Computed values

## ScAu2Sb (I4/mmm)
r2SCAN meta-GGA results
resistivity ρ at 300 K: 29.2 μΩ·cm

## Nb3Mo3AgAl (R3)
GGA-PBEsol results
remark: doubtful
resistivity ρ at 300 K: 142.5 μΩ·cm

## AlCu (P21/m)
r2SCAN meta-GGA results
resistivity ρ at 300 K: 5.2 μΩ·cm
measured: AlCu (C2/m): resistivity = 11.4 μΩ cm

## Zn (C2/m)
r2SCAN meta-GGA results
resistivity ρ at 300 K: 8.5 μΩ·cm
measured: Zn (hcp, P63/mmc): resistivity = 6.1 μΩ cm (293 K)

## Rh3CuAl2 (P4/mmm)
GGA-PBEsol results
resistivity ρ at 300 K: 8.8 μΩ·cm

## MgHfZn (I4mm)
GGA-PBEsol results
resistivity ρ at 300 K: 22.3 μΩ·cm

## HfTaVSi6 (P2)
GGA-PBEsol results
resistivity ρ at 300 K: 17.7 μΩ·cm

## NbRh2Pd (P4/mmm)
GGA-PBEsol results
resistivity ρ at 300 K: 17.3 μΩ·cm